Simulation summary

DFT (PBE) gives CNb2 (P-3m1) (remark: without LO-TO splitting) a highest zone-center phonon of 605 cm⁻¹. PBE+U gives EuF7HfTl (Cmcm) a formation energy of -3.79 eV per atom. DFT (r2SCAN) predicts that CdIn4O8Zn (F-43m) (+1.5% uniaxial strain along [001]) has an energy relative to the unstrained cell of 0.960 meV/atom and a uniaxial stress, positive in tension of 1.622 GPa. WC gives hexagonal close-packed Mo (at 6 GPa) a calculated band gap of 0.00 eV. In the lab, Mo (phase not stated) at ambient pressure shows a band gap of 0 eV (a metal, no gap). DFT (PBEsol) predicts that Ga2NP (Cm) (+1.5% uniaxial strain along [001], other dimensions held) has a mean distance to the nearest neighbour of 2.081 Å, a shortest distance from P to its first shell of neighbours of 2.259 Å and a longest distance from P to its first shell of neighbours of 2.375 Å. DFT (r2SCAN) gives LiPbSi (P6_3/mmc) a volume of 21.2 Å³ per atom. DFT (PBEsol) gives Ga2PSb (P4/mmm) a volume of 20.1 Å³ per atom. TPSS predicts that Ta4NbC5 (R-3m) has a density of states within about 0.2 eV of the Fermi level of 0.349 states/eV per atom. DFT (r2SCAN) gives Ag2Mg (Fd-3m) a volume of 19.3 Å³ per atom. DFT (PBEsol) predicts that PdPt3SiGe3 (Pm) (-0.5% biaxial strain in the (001) plane) has a density of states within about 0.2 eV of the Fermi level of 0.277 states/eV per atom, an energy relative to the unstrained cell of 0.663 meV/atom and a mean in-plane stress, positive in tension of -1.146 GPa. DFT (PBEsol) predicts that Al3Ga3In2N8 (Pm) (Pm order with 67% unlike pairs) has an energy relative to the Pm order with 60% unlike pairs of -0.344 meV/atom. DFT (r2SCAN) gives Lu2O7Si2 (C2/m) a mean distance from the Lu site to its 6 nearest neighbours of 2.231 Å. DFT (PBEsol) predicts that CoFe2Mn (P4/mmm) (remark: doubtful) has a density of 8.956 g/cm³, a mean distance to the nearest neighbour of 2.445 Å, a lattice constant a of 2.451 Å, a lattice constant c of 20.88 Å and a mean distance from the Mn site to its 12 nearest neighbours of 2.450 Å. DFT (r2SCAN) gives CsCl-type PdSc a bulk modulus of 123 GPa. PET-MAD-S 1.6 (machine-learned potential) gives AsGa3NP (P3m1) a formation energy of -0.27 eV per atom. r²SCAN+rVV10 gives WSeTe (P63mc) an elastic constant C33 of 49.26 GPa, an elastic constant C44 of 18.24 GPa and a Poisson's ratio (Hill average) of 0.194. MEAM (force field) gives NiV2 (Fm-3m) a volume of 15.8 Å³ per atom. DFT (PBE) predicts that Sr2GaTaO6 (I4/m) (-0.5% biaxial strain in the (001) plane) has a calculated band gap of 4.09 eV. PW91 predicts that H2NbO6Ta (C2/c) has an electron effective mass of 2.32 electron masses. hybrid DFT (HSE06) gives pyrochlore Hf2Lu2O7 (Fd-3m) a calculated smallest direct gap of 4.302 eV. MACE-MPA-0 (machine-learned potential) predicts that Sr3Co2O5Cl2 (I4/mmm) (+2% biaxial strain in the (001) plane, other dimensions held) has an energy relative to the unstrained cell of 7.035 meV/atom and a mean in-plane stress, positive in tension of 3.179 GPa. DFT (PBE) predicts that Mn3NRh (Pm-3m) (at 3 GPa) has a lowest optical phonon at the zone centre (negative if imaginary) of -106.5 cm⁻¹. PBEsol+D3 gives Al2GaN3 (P3m1) (P3m1 order with 33% unlike pairs) (remark: doubtful: it includes the strain energy of another functional's geometry) an energy relative to the P3m1 order with 17% unlike pairs of 0.254 meV/atom. PET-OMat-S (machine-learned potential) predicts that Cd2STe (P4/mmm) has an elastic constant C44 of 21.55 GPa, a Poisson's ratio (Hill average) of 0.292, a longitudinal speed of sound in a polycrystal of 3.713 km/s, a transverse speed of sound in a polycrystal of 2.011 km/s and an elastic Debye temperature of 228.1 K. DFT (PBE) predicts that Ti3SiO8 (R-3) has a calculated band gap of 1.32 eV. DFT (PBEsol) predicts that Mo6NiTe8 (R-3) has a density of states within about 0.4 eV of the Fermi level of 0.670 states/eV per atom. SevenNet-0 (machine-learned potential) predicts that CHfMoN (I-4m2) has an elastic constant C44 of 52.47 GPa, a Poisson's ratio (Hill average) of 0.345, a longitudinal speed of sound in a polycrystal of 5.865 km/s, a transverse speed of sound in a polycrystal of 2.855 km/s and an elastic Debye temperature of 425.4 K. SevenNet-0 (machine-learned potential) gives LaInO3 (P3m1) a formation energy of -2.40 eV per atom. DFT (PBEsol) gives FeNaO6Sn2 (C2/c) (+1.6% biaxial strain in the (001) plane, other dimensions held) (remark: not the ground state) a calculated band gap of 0.44 eV. DFT (PBEsol) predicts that FeMn2Pd3 (Pmmm) (remark: not the ground state; doubtful) has a magnetic moment of 1.95 μB per atom. PET-OMat-S (machine-learned potential) predicts that Bi2Mg2Sr (P-3m1) has a formation energy of -0.56 eV per atom. GW (G0W0@PBE) predicts that zinc-blende GaP (on the lattice of AlP) has a calculated smallest direct gap of 2.596 eV. Experiment gives unstrained GaP (F-43m) a smallest direct gap of 2.76 eV (300 K).